First-principles data

[HSE06] LaCuO3 (Ama2): lowest optical phonon at the zone centre (negative if imaginary) = 110.9 cm⁻¹
[HSE06] HfCoGe2 (P4/nmm), +3% isotropic strain within the (110) plane: lowest optical phonon at the zone centre (negative if imaginary) = 84.53 cm⁻¹
[vdW-DF3-opt1] L12 TiIr3 (Pm-3m), +2% biaxial strain in the (111) plane: lowest optical phonon at the zone centre (negative if imaginary) = 112.0 cm⁻¹
[EAM (force field)] Pt2CuAl (P4/mmm) (remark: doubtful: it relaxed to a cell whose proportions differ from the given one's by over 8%): lowest optical phonon at the zone centre (negative if imaginary) = 103.2 cm⁻¹